crystal	theory	remark	hopping barrier on the upper terrace [eV]	hopping barrier along the step's foot [eV]	barrier for descending the step by a hop, from its upper edge [eV]	Ehrlich-Schwoebel barrier by a hop (descent saddle less terrace saddle) [eV]	barrier for descending the step by exchange, from its upper edge [eV]	Ehrlich-Schwoebel barrier by exchange (descent saddle less terrace saddle) [eV]
lone Au adatom at a step of Cu(100) whose edge runs along a close-packed row	PBEsol	the same calculation in r2SCAN+rVV10 missed its lab check on barriers	0.618	0.337	0.825	0.245	0.737	0.157